| Compound | Space group | Case | Method | Remark | Result |
|---|---|---|---|---|---|
| Sn2GeSiO8 | I-4 | under biaxial strain of +0.8% in the (110) plane | rigid-ion Morse (force field) | - | strain energy E_s 0.346 meV per atom; mean in-plane stress (negative in compression) 1.211 GPa |
| AgSbS2 | R3m | - | PBE | without LO-TO splitting | highest optical phonon frequency at Γ 304 cm-1 |
| ordered PbS0.5Se0.5 | R-3m | +4.5% shear, axes [1-100] and [0001] | MACE-MPA-0 (machine-learned potential) | without LO-TO splitting | highest optical phonon frequency at Γ 189 cm-1 |
| Mo4S3Se2Te3 | Pm | under biaxial strain of +3% in the (001) plane | HSE06@PBE | doubtful: the step to a band edge, which was taken from another method's bands, may not hold here | calculated E_g 0.82 eV |